DFT results

* K2SnF6 (Fm-3m): DFT-PBEsol theoretical minimum direct energy gap 5.448 eV
* Sc2CuAlO5 (P3m1): rev-vdW-DF2 (remark: doubtful: the gap is so narrow that the bands may be crossed or inverted) theoretical minimum direct energy gap 0.129 eV
* Mg2PbZnS4 (P3m1), on the lattice of Mg2HgZnS4: DD-r²SCANH theoretical minimum direct energy gap 2.922 eV
* KRbSe2O8F2 (P1), -2% biaxial strain in the (010) plane: DFT (r2SCAN) theoretical minimum direct energy gap 3.550 eV
* Yb4As2O (I4/mmm): hybrid DFT (HSE06) (remark: 4f levels left out) theoretical minimum direct energy gap 1.812 eV, median photon energy of the optical transitions 5.058 eV
* KTlZn2P2 (P-3m1), at the lattice parameters of RbTlZn2P2: hybrid DFT (HSE06) theoretical minimum direct energy gap 1.691 eV
* In3Al2P3As2 (R3m), (0001) biaxial strain, ε = -3.6%: TPSS theoretical minimum direct energy gap 0.679 eV
* ZnAs2F12 (P-1): rev-vdW-DF2 theoretical minimum direct energy gap 3.784 eV
* Mg6TiO8 (Fm-3m): hybrid DFT (HSE06) theoretical minimum direct energy gap 5.591 eV, hole effective mass m_h* harmonically averaged over directions 1.953 m₀
* BiSF (P63mc): r²SCAN+D3(BJ) theoretical minimum direct energy gap 2.227 eV
* MgZnSc4Se8 (F-43m): DFT (LDA) theoretical minimum direct energy gap 0.393 eV
* TiSn2S3Se3 (R3), -2% [11-20] uniaxial strain: HSE06+D3 theoretical minimum direct energy gap 1.217 eV, elastic strain energy 3.188 meV per atom, uniaxial stress (tension positive) -2.021 GPa
* C5H8Se3 (C2/c), at the lattice parameters of C5H8Te3: revM06 theoretical minimum direct energy gap 4.409 eV
* F (C2/m): DD-PBE0 theoretical minimum direct energy gap 11.79 eV
* Sr6N2BiSb (Fm-3m): hybrid DFT (HSE06) theoretical minimum direct energy gap 0.958 eV
* C14H8Hg2I4S6 (P-1), (001) biaxial strain, ε = +2.25%: r²SCANh theoretical minimum direct energy gap 2.755 eV
* α-Y2Si2O7, under uniaxial strain of +1% in the [001] direction, other dimensions fixed: hybrid DFT (HSE06) theoretical minimum direct energy gap 6.643 eV
* SrHfGe2O6 (F-43m), at the lattice parameters of SrHfPb2O6: TASK theoretical minimum direct energy gap 2.678 eV
* C3H6Te (P21/c): rVV10 theoretical minimum direct energy gap 1.068 eV
* Hf2S3Se (Pm): HSE06+D3(BJ) theoretical minimum direct energy gap 1.773 eV
* YAlCl6 (C2): DFT-PBEsol theoretical minimum direct energy gap 4.445 eV
* Ga2B3N5 (Cm), (010) biaxial strain, ε = +0.75%: DFT (r2SCAN) theoretical minimum direct energy gap 3.998 eV
* LiN3 (R-3m), applied [0001]–[1-100] shear of +1.12%: GW (G0W0 from r²SCAN) theoretical minimum direct energy gap 7.813 eV
* ordered Ga0.875Al0.125S (P3m1), (0001) biaxial strain, ε = +1%: r²SCAN0 theoretical minimum direct energy gap 3.525 eV